DFT results

α-Al2O3 [R-3c], rhodium at the aluminum position (Rh_{Al}), charge +2, spin 1, about C1 symmetry, nucleus: O with 4 Al at 1.85 to 2.02 Å, 3.48 Å from the atom with the most spin, mean of 2 alike | PBEsol on HSE06 geometries | a_iso(¹⁷O): -1.74 MHz | axial component of the ¹⁷O hyperfine tensor, (A∥ − A_iso)/2: -2.74 MHz | ¹⁷O nuclear quadrupole coupling e²Qq/h: 1.83 MHz | ∫(ρ↑ − ρ↓) dV over the atom's Voronoi cell: 0.031 electrons
monoclinic ZnGaInO4 [P2/m], complex of lithium at the zinc position and magnesium at the zinc position (Li_{Zn}–Mg_{Zn}), Ga and Zn ordered in rows, charge 0, spin 1/2, about C1 symmetry, nucleus: O with 2 Ga at 1.86 to 2.11 Å and 2 Zn at 2.03 to 2.04 Å, 2.65 Å from the atom with the most spin | r²SCAN on HSE06 geometries (remark: in a test radical the isotropic part was over 25% off the all-electron value) | a_iso(¹⁷O): -6.21 MHz | axial component of the ¹⁷O hyperfine tensor, (A∥ − A_iso)/2: -11.5 MHz
monoclinic HfO2 [P21/c], Zr on Hf's site next to a vacancy of O, charge +1, spin 1/2, on the O site with 3 Hf at a mean 2.08 Å, about C1 symmetry, nucleus: O with 3 Hf at 2.06 to 2.10 Å, 3.62 Å from the atom with the most spin | r²SCAN on HSE06 geometries (remark: in a test radical the isotropic part was over 25% off the all-electron value) | a_iso(¹⁷O): -11.9 MHz | axial component of the ¹⁷O hyperfine tensor, (A∥ − A_iso)/2: -3.32 MHz
beta-Ga2O3 [C2/m], complex of titanium at the gallium position and zinc at the gallium position (Ti_{Ga}–Zn_{Ga}), charge +1, spin 1/2, on the Ga site with 4 O at a mean 1.84 Å and the Ga site with 6 O at a mean 2.00 Å, about C1 symmetry, nucleus: O with 3 Ga at 1.87 to 2.01 Å, 2.43 Å from the atom with the most spin | PBEsol on HSE06 geometries | a_iso(¹⁷O): -30.1 MHz | axial component of the ¹⁷O hyperfine tensor, (A∥ − A_iso)/2: -38.3 MHz | ¹⁷O nuclear quadrupole coupling e²Qq/h: 1.31 MHz | ∫(ρ↑ − ρ↓) dV over the atom's Voronoi cell: 0.241 electrons